DFT results

Calculations on In on Cd's site in AgCdInS3 (Cm) with DD-RSH-CAM yield a transition level above valence band (+1/0) of 1.70 eV and a transition level below conduction band (+1/0) of 0.02 eV. With HSE06, we obtain for a (010)-oriented surface of Rb₂UO₂Cl₄·2H₂O (P-1) (Cl termination above H, from the bulk band edges) an ionization potential of 8.11 eV. Calculations on a substitutional As impurity at the Si site paired with a substitutional Cl impurity at the C site in 4H-SiC with r2SCAN yield a transition level above valence band (+3/+2) of 0.49 eV, a transition level above valence band (+2/+1) of 1.78 eV, a transition level above valence band (+1/0) of 2.11 eV and a transition level above valence band (0/-1) of 2.62 eV. With r²SCAN+rVV10 with HSE06 band edges, we obtain for a substitutional Co impurity at the Cd site in CdS (P6₃mc) (Wyckoff 2b, x = 1/3, y = 2/3, z = 0.17, at the chemical potential limit most favourable to the defect) (remark: further charges may be stable) a formation energy with Fermi level in mid gap of 0.18 eV. With r2SCAN, we obtain for a (100)-oriented surface of cubic SnO₂ (Pa-3) (O termination above Sn) an outer atoms move out from slab middle (O) of 0.04 Å. With HSE06, we obtain for the (100) surface of CdC12N2H10Br2 (P-1) (ending in Br over H, from the bulk band edges) an electron affinity of 4.28 eV. With HSE06, we obtain for a (111)-oriented surface of Cu₂ZnGeSe₂S₂ (Fmm2) (a half-occupied layer of Zn termination above S, from the bulk band edges) an ionization potential of 5.90 eV. Calculations on a (001)-oriented surface of La₃CuO₆ (P2/m) (a half-occupied layer of LaO₂ termination above La, from the bulk band edges) with r2SCAN yield an electron affinity of 4.16 eV. With r2SCAN, we obtain for an electron trapped by its own lattice distortion in orthorhombic perovskite SrZrO₃ (Pnma) (remark: no self-trapped carrier was found) a trapping energy of 0.00 eV. Calculations on a (110)-oriented surface of La₃MoO₇ (Cmcm) (a half-occupied layer of O termination above 3 O, from the bulk band edges) with HSE06 yield an ionization potential of 4.80 eV. Calculations on a substitutional N impurity at the O site in YBS₃O₁₂ (C2/c) (Wyckoff site 8f, x = 0.03, y = 0.25, z = 0.88, optimal growth conditions for forming this defect) with r²SCAN with HSE06 band edges yield a formation energy with Fermi level in mid gap of 2.72 eV. With r2SCAN, we obtain for a (110)-oriented surface of Ag₂CdGeS₄ (Pna2₁) (S termination above Ag₃GeS, from the bulk band edges) an electron affinity of 4.85 eV. With HSE06, we obtain for a vacancy on the B sublattice in Ag₂AlBS₄ (I-4) a transition level above valence band (+1/-2) of 1.22 eV, a transition level below conduction band (+1/-2) of 2.00 eV, a transition level above valence band (-2/-3) of 1.54 eV and a transition level below conduction band (-2/-3) of 1.69 eV. Calculations on a (0001)-oriented surface of Ba₆NiPd (P-31c) (a half-occupied layer of Pd termination above 3 Ba) with r2SCAN yield a work function of 2.75 eV. With r²SCAN+rVV10, we obtain for a (10-12)-oriented surface of CaAl2Si2-type BaCd₂As₂ (a half-occupied layer of Ba termination above Cd) a tensile surface stress averaged over directions of 0.1 N/m. With HSE06, we obtain for antisite Ge on the N sublattice in Sr₇GeN₆ (Pbcn) (on the 8d position, fractional coordinates 0.04, 0.4, 0.36) (remark: further charges may be stable) a transition level above valence band (+3/+2) of 0.21 eV, a transition level below conduction band (+3/+2) of 1.94 eV, a transition level above valence band (+2/+1) of 0.85 eV, a transition level below conduction band (+2/+1) of 1.30 eV, a transition level above valence band (+1/0) of 1.00 eV and a transition level below conduction band (+1/0) of 1.15 eV.